hybrid DFT (HSE06) run on InGaPSb in Cm, (010) surface plane, d_slab = 8.5 Å finished: calculated Eg (direct) = 1.851 eV
PET-OMat-S (machine-learned potential) run on Zn4Sn4PNAs6 in P1 finished: isotropic aggregate VS = 2.430 km/s, ΘD (elastic) = 279.2 K
DFT-PBEsol run on Mg2LaSi2 in I4/mmm, neutral La-on-Mg antisite, 25-atom cell, from the pure elements finished: defect formation energy = 0.9 eV
DFT-PBEsol run on Au6AgSn8 in R-3 finished: electronic density of states near the Fermi level (within about 0.4 eV) = 0.401 states/eV per atom, polycrystalline shear modulus in the Voigt-Reuss-Hill approximation = 5.71 GPa, isotropic Young's modulus in the Voigt–Reuss–Hill (VRH) scheme = 16.71 GPa, C11 = 81.92 GPa, C12 = 74.40 GPa, C13 = 68.07 GPa